Computed values

GdRu2GeC (Cmcm)
functional: PET-OMat-S (machine-learned potential)
average volume per atom: 16.0 Å^3/atom